Simulation summary

When K3Ta2PO9 (space group P-3m1) is calculated with DFT (r2SCAN), the density is 6.476 g/cm³, the mean distance to the nearest neighbour is 2.014 Å, the lattice constant a is 5.404 Å, the lattice constant c is 6.632 Å and the mean distance from the P site to its 6 nearest neighbours is 1.748 Å.
When AgBTi (space group Cmcm) is calculated with DFT (r2SCAN), the density is 7.317 g/cm³, the mean distance to the nearest neighbour is 2.183 Å, the lattice constant a is 3.327 Å, the lattice constant b is 14.84 Å, the lattice constant c is 3.061 Å and the mean distance from the Ag site to its 10 nearest neighbours is 2.800 Å.
When SnVZr (space group I4/mmm) is calculated with DFT (r2SCAN), the density is 7.373 g/cm³, the mean distance to the nearest neighbour is 2.802 Å, the lattice constant a is 3.937 Å, the lattice constant c is 15.16 Å and the mean distance from the Sn site to its 9 nearest neighbours is 2.838 Å.
When MoSi4W (space group Cmmm) is calculated with DFT (r2SCAN), the density is 8.106 g/cm³, the mean distance to the nearest neighbour is 2.587 Å, the lattice constant a is 4.534 Å, the lattice constant b is 7.811 Å, the lattice constant c is 4.536 Å and the mean distance from the Si site to its 10 nearest neighbours is 2.614 Å.